Calculated properties

When a (001) slab of CaY₆ThC₁₀ [No. 6] is calculated with RPBE, the DFT-RPBE adsorption energy E_ads of N is -1.02 eV.

We ran r2SCAN meta-GGA on GaAl₃B₅ [No. 164] and found that its volume per atom is 9.9 Å³ per atom.